First-principles data

## α-cristobalite SiO₂(101) surface with 4.9 single silanols/nm², etch step (*O)SiF2(CH3) + HF(g) + H2O(g) → *OH + H2O(g) + SiF3(CH3)(g) (HF breaking the last Si-O back bond, with H2O as the proton's relay), 1.63 nm² supercell
r2SCAN+rVV10 results
energy of the highest occupied state of the initial slab, referenced to vacuum: -8.14 eV
LUMO level of the slab before the etch step (E_vac = 0): -1.44 eV
outward dipole moment of the cell at the TS relative to the unreacted surface: -0.18 e Å

## amorphous phase of In-Ga-Zn-O with 1:3:2 cation stoichiometry, Zn atom (bonded to 4 O; 3.19 Å from the defect) at an O vacancy holding one H (charge +1; as H on metal; the missing O was bonded to 2 In and 1 Ga; nearest metals In at 1.9 Å, In at 2.1 Å, Ga at 2.8 Å, Zn at 3.3 Å and Ga at 3.4 Å)
r2SCAN meta-GGA results
remark: such values missed their lab check; a learned potential made the glass
C_Q(⁶⁷Zn): 29.4 MHz
asymmetry parameter of the nuclear quadrupole interaction: 0.69

## additional F atom in a-Ta₅₀Si₂₀N₃₀, in one cell, at the highest saddle of the easiest endless path, with nearby atoms Ta 2.02, Si 2.27, Ta 2.36, Ta 2.50 Å away
r2SCAN meta-GGA results
remark: a learned potential made the glass
Bader atomic charge q(F): -0.86 e
rough estimate of the partial volume of fluorine: 11.1 Å³
Δr_max over all host atoms (found for Ta): 0.51 Å

## single F adatom on a free-standing 2H WS₂ monolayer with 2% in-plane biaxial compression
HSE06 hybrid DFT results
remark: such sites, shapes and spins missed their lab check
overall spin moment when the charge is +1: 0.0 μB
d_NN(F–S), q = +1: 1.58 Å
vertical distance of F above the outermost atomic plane, charge +1: 1.41 Å
Bader (QTAIM) charge of the F atom, q = +1: -0.67 e
overall spin moment when the charge is 0: 1 μB
d_NN(F–S), q = 0: 1.87 Å

## Br-covered Pd(111) at a coverage of 3.8 Br atoms/nm², starting from the clean surface, reaction 1/2 Br2(g) → Br(surface), surface unit cell of 0.79 nm²
RPBE//r2SCAN+rVV10 results
remark: r2SCAN+rVV10 missed its lab check; its electronic state is in doubt; r2SCAN+rVV10's magnetism here may be an artefact
cumulative average reaction energy up to this coverage, starting from zero: -1.27 eV
mean ΔE_rxn from 1.3 nm⁻² up to this coverage: -1.25 eV

## GaP (F-43m), C on P's site at the P core of the 30° Shockley partial, Burgers vector 1/6⟨112⟩, line along ⟨110⟩, glide plane (111), core structure: glide set, with its core atoms paired along the line, one defect per 15.4 Å of line
HSE06 on r2SCAN geometries results
remark: the same calculation in r2SCAN missed its lab check in Si; includes the potential of a charged line, which depends on the cell
defect–dislocation binding energy at E_F = E_V + 0.36 eV, positive for attraction: 0.51 eV
defect–dislocation binding energy at E_F = E_V + 1.34 eV, positive for attraction: 0.51 eV

## aqueous conversion of [Hg(C5H7O2)(H2O)3]⁺ (roughly seesaw, singlet, ligand bound by 1 C) to [Hg(C5H7O2)(H2O)]⁺ (linear, singlet, ligand bound by 1 C), balanced by liquid water; ligand, in any protonation state: acetylacetonate
LC-ωPBE-D3(BJ)/SMD//B3LYP-D4 with no outer waters results
remark: not checked against measurements
standard-state Gibbs free energy change (25 °C): -9.1 kJ/mol

## (001)-oriented polar orthorhombic HfO₂ (space group Pca2_1) between short-circuited nitrogen-terminated WN(0001) electrodes, t_FE = 8 cation layers, WN (NiAs type) strained to the FE, abrupt interfaces, single domain, P referenced to Fm-3m fluorite
PBEsol on r2SCAN+rVV10 geometries results
remark: the same calculation in r2SCAN+rVV10 missed its lab check; the electrode is strained by up to 6.7%; an electrode reconstructed; includes any change in the interface's bonding
change in electron Schottky barrier height on polarization reversal (P away from minus toward the electrode): -3.00 eV

## amorphous oxide of Ga and Zn in the atomic ratio 2:1, O atom (of a hydroxyl; neighbours Ga at 1.84 Å (which has 4 O), Ga at 1.92 Å (5 O); H at 0.993 Å; 0.99 Å from the defect) at interstitial H (charge +1; as a hydroxyl; nearest metals Ga at 2.3 Å, Ga at 2.4 Å, Ga at 2.6 Å, Ga at 3.3 Å and Ga at 3.3 Å), broadening = 1 eV, energy calibrated to expt. ZnO peak
LAK with a full core hole on r2SCAN geometries results
remark: not checked against measurements; a learned potential made the glass
O K-edge XANES peak height (absolute cross section, peak 1 of 2): 0.98 Mb
O K-edge absorption cross section at the 2nd of 2 peaks: 1.44 Mb

## monoclinic ZrO₂, Y_Zr–Mg_Zr complex, charge 0, spin 1/2, about C1 symmetry, nucleus: Zr with 7 O at 2.06 to 2.32 Å, 2.32 Å from the atom with the most spin
PBEsol on HSE06 geometries results
spin density integrated over the atom's Voronoi cell: -0.004 electrons

## Al₈Mo₃ (C2/m), V_Mo–Nᵢ complex, Mo vacancy at the 4i site, β = 101°
RPBE + defect scattering theory results
remark: not checked against measurements; only the initial slope, as a whole at.% may add far less; may not be converged with the cell's size
Δρ_0,avg/c in the dilute limit: 4350 μΩ cm per at.%

## ZrSiO4 (I41/amd), interstitial Pd
r2SCAN meta-GGA results
minimum Pd–O interatomic distance in charge state +4: 1.97 Å
minimum Pd–O interatomic distance in charge state +3: 1.96 Å
minimum Pd–O interatomic distance in charge state +1: 2.04 Å
minimum Pd–O interatomic distance in charge state 0: 2.06 Å
minimum Pd–Si interatomic distance in charge state -2: 2.22 Å
minimum Pd–Si interatomic distance in charge state -3: 2.22 Å

## Ir(111), with a quarter layer of O in fcc hollows (2×2), F atom (bonded to S; F-S 1.57 Å; one of 2 alike) of intact adsorbed SF4, coverage 0.98 per nm²
r2SCAN ΔSCF on r2SCAN+rVV10 geometries results
remark: not checked against measurements; at best metastable, as a reacted form is lower
E_B(F 1s) plus adsorbate-free surface work function, minus E_B of F bonded to S in gaseous SF₄ (F–S 1.56 Å): -3.13 eV
initial-state part of the F 1s shift (relative to F bonded to S in gaseous SF4, F-S 1.56 Å, after adding the adsorbate-free surface's work function): -0.08 eV
final-state (screening) part of the F 1s shift (relative to F bonded to S in gaseous SF4, F-S 1.56 Å, after adding the adsorbate-free surface's work function): -3.05 eV

## TiBr4 adsorbed on Si-terminated C54-TiSi2(111) precovered with 8.8 CH3 per nm², 1.36 nm² cell
r2SCAN+rVV10//rev-vdW-DF2 results
remark: the same calculation in rev-vdW-DF2 missed its lab check on clean surfaces; the surface itself rearranges; may include a further rebuilding of the surface
E_ad (negative = bound): -0.60 eV

## P-4m2 InAlP₂ with 6.8×10²⁰ Si atoms/cm³ occupying 6.25% of the Al positions, ordered-alloy model without spin-orbit coupling, periodic arrangement of neutral dopant atoms, undoped bulk r2SCAN cell dimensions
LAK on r2SCAN geometries results
remark: the same calculation in HSE06 missed its lab check
calculated host band gap change from the same number of free electrons alone (jellium countercharge, no dopant atoms): 0.001 eV

## the reaction Si3H8* → SiH3SiH2SiH2* + H* on Si-terminated NiSi2(111) precovered with 15.6 Si per nm², 1.15 nm² cell
harmonic transition-state theory on r2SCAN+rVV10//rev-vdW-DF2 results
remark: the same calculation in rev-vdW-DF2 missed its lab check on clean surfaces' barriers
log₁₀ of the forward rate constant k_f (s⁻¹) at 200 °C: 4.6
log₁₀ of the forward rate constant k_f (s⁻¹) at 300 °C: 5.9
log₁₀ of the forward rate constant k_f (s⁻¹) at 400 °C: 6.8
log10 of the reactive sticking coefficient at 300 °C: -6.9

## gaseous SbH2(iPr), name: dihydrido(isopropyl)antimony
G0W0@ωB97X-D3(BJ)//ωB97X-D3(BJ) results
remark: not checked against measurements
ionization energy of occupied level 8, counted from the highest, degenerate levels grouped: 15.6 eV
ionization energy of occupied level 9, counted from the highest, degenerate levels grouped: 17.8 eV
ionization energy of occupied level 10, counted from the highest, degenerate levels grouped: 19.5 eV
ionization energy of occupied level 11, counted from the highest, degenerate levels grouped: 22.4 eV
ionization energy of occupied level 12, counted from the highest, degenerate levels grouped: 24.9 eV

## rutile TiO2 with 1 Sc for Ti and 1 Cl for O in 16 formula units, lowest arrangement found, stress-free, space group Cm, the ideal rutile cell's axes a ≤ b
DFT (PBEsol) results
remark: not checked against measurements; the rutile cell can't hold a distortion that may lower it; the cell is polar, so this may be a frozen ferroelectric's response; undoped rutile TiO2 comes out much too soft; includes local shifts around the defects
P_ionic from formal oxidation states: 20.3 μC/cm²

## bare tetragonal SrTiO3(001), TiO2-ended, ordered monolayer of the carboxylic acid C19H38O2 (R-COOH → RCOO* + H*, R = octadecyl, H* on a surface anion), 3.3 molecules/nm², 1 per cell
rev-vdW-DF2 results
remark: this kind of calculation missed its lab check
ML thickness (top atom of uncoated substrate to top atom of film, leaving out H): 15.8 Å

## the second transition state in the aqueous cleavage of the Si-N bond of SiCl(OH)2-NHSiH3 (a cluster model of nitride with leftover Cl) by H2F3⁻, 3 further explicit waters, etchant at 1 mol/L, associative path; at this point: H transfer
ωB97M-V/SMD//B3LYP-D4 results
Wiberg bond index of the Si–N bond to the leaving group: 0.62
IAO-derived charge of the silicon center: 1.81 e
IAO-derived partial atomic charge on the N being displaced: -1.08 e

## W₂C (P-31m), Pdᵢ
r2SCAN meta-GGA results
remark: not checked against measurements
heat of solution of Pd from bulk palladium: 4.18 eV

## wet chemical oxidation of the Si-Ge bond in SiGe (cluster model SiH(OH)₂-GeH₃) by aqueous H₂SO₅, 3 additional explicit water molecules, 1 M preassociated etchant, stepwise oxidation
LC-ωPBE-D3(BJ)/SMD//B3LYP-D4 results
remark: this method missed its lab check; ωB97M-V's barriers for Ge and SiGe are far above those from measured etch rates
Gibbs energy of activation at 25 °C taken as the largest increase from the reactants or any preceding minimum: 94.7 kJ/mol
base-10 logarithm of the per-bond Eyring rate in s⁻¹ at 25 °C and a pre-associated etchant concentration of 1 mol L⁻¹: -3.8

## a 2-atom Sb cluster on Ru(0001), with a full layer of H in fcc hollows, lowest flat-lying form
r2SCAN+rVV10 results
minimum Sb-Sb interatomic distance in the cluster: 3.04 Å
closest contact with a surface Ru atom: 2.62 Å
net Bader charge of the cluster: 0.63 e
total Hirshfeld spin moment of the cluster: 0.0 μB
cluster–substrate binding energy excluding the relaxation of the detached cluster (positive = bound): 4.86 eV

## amorphous phase of In-Ga-Zn-O with 3:2:1 cation stoichiometry, O atom (bonded to 3 In and 1 Ga; 3.03 Å from the defect) at an O vacancy (charge 0; the missing O was bonded to 3 In and 1 Ga; nearest metals In at 1.9 Å, In at 2.1 Å, In at 2.4 Å, Ga at 2.4 Å and Ga at 3.7 Å)
LAK on r2SCAN geometries results
remark: such values missed their lab check; a learned potential made the glass; it may ionize in a larger cell
¹⁷O QCC (C_Q): -1.86 MHz

## Sn-site Si in free-standing SnO single layer
r2SCAN+rVV10 results
remark: the same atoms are lower as another defect; not checked against measurements
formation energy when neutral (from diamond-structure Si and α-Sn): -0.44 eV

## the gas-phase ligand exchange Co(tmeda)Cl2 + SiH(CH3)3 → CoH(tmeda)Cl + SiCl(CH3)3, tmeda: tetramethylethylenediamine
PBE0-D3(BJ)//ωB97X-D3(BJ) results
remark: not checked against measurements
enthalpy change from reactants to products at 298 K: 67.6 kJ/mol

## amorphous phase of In-Ga-Zn-O with 1:4:1 cation stoichiometry, Ga atom (bonded to 4 O; 2.31 Å from the defect) at an O vacancy (charge +2; the missing O was bonded to 3 Ga; nearest metals Ga at 1.7 Å, Ga at 2.3 Å, Ga at 2.3 Å, Ga at 3.4 Å and Ga at 3.6 Å)
r2SCAN meta-GGA results
remark: such values missed their lab check; a learned potential made the glass
⁷¹Ga C_Q: 20.4 MHz
asymmetry parameter of the nuclear quadrupole interaction: 0.11

## GaN, Cr_Ga, charge -1, spin 2, about C3v symmetry, nucleus: N with 3 Ga at 1.89 to 1.91 Å and 1 Cr at 2.10 Å, 2.1 Å from the atom with the most spin, mean of 3 alike
r2SCAN on HSE06 geometries results
remark: in a test radical the isotropic part was over 25% off the all-electron value
¹⁴N isotropic hyperfine coupling constant: 0.84 MHz
¹⁴N dipolar HFCC A_dip (A∥ = A_iso + 2A_dip): -0.35 MHz

## hexagonal BN, N_B–B_N complex, at the measured lattice, charge 0, atom: B with 2 N at 1.34 to 1.44 Å and 1 B at 1.67 Å, 1.1 Å from the defect
r2SCAN ΔSCF results
remark: such values missed their lab check, which had only other elements
B 1s core-level binding energy shift from the defect-free crystal: -1.73 eV
initial-state term of ΔE_B(B 1s) (defective minus perfect crystal): -1.45 eV
final-state contribution to the B 1s core-level shift relative to the perfect crystal: -0.28 eV

## near-interface N_O plus F in an a-Al₂O₃/a-InGaZnO₄ stack, 2.5 Å deep in a-InGaZnO₄, measured from interface 1
HSE06 hybrid DFT results
remark: one site in one model; not checked against measurements
dissociation energy for release of a free F atom, defect charge q = -1 in both initial and final states: 2.96 eV

## HfSiO4 (I41/amd), N on O's site next to P on Si's site, charge +1, spin 1/2, about Cs symmetry, nucleus: O with 1 P at 1.54 Å and 2 Hf at 2.18 to 2.42 Å, 2.42 Å from the atom with the most spin
HSE06 hybrid DFT results
oxygen-17 hyperfine interaction tensor eigenvalue closest to zero: 3.74 MHz
intermediate-magnitude principal value of the ¹⁷O hyperfine tensor: 4.21 MHz
¹⁷O principal hyperfine coupling constant (largest in magnitude): -6.74 MHz
core-polarization contribution to the ¹⁷O isotropic hyperfine coupling constant: 2.83 MHz

## amorphous In-Ga-Zn oxide (In:Ga:Zn = 5:1:6), In atom (bonded to 6 O; 3.74 Å from the defect) at an O vacancy holding two H (charge 0; as two H on metals; the missing O was bonded to 1 In and 2 Zn; nearest metals Zn at 1.9 Å, In at 2.1 Å, Zn at 2.1 Å, Zn at 2.8 Å and Zn at 3.0 Å)
HSE06 on r2SCAN geometries results
remark: such values missed their lab check, which had only other elements; a learned potential made the glass; includes a lasting rearrangement of the glass
nuclear quadrupole interaction constant C_Q(¹¹⁵In): 127 MHz